At the LAK level, WVTa4 (No. 51) (remark: doubtful: it includes the strain energy of another functional's geometry) shows a configurational energy (Pmmm ordering taken as zero) of -3.464 meV atom⁻¹.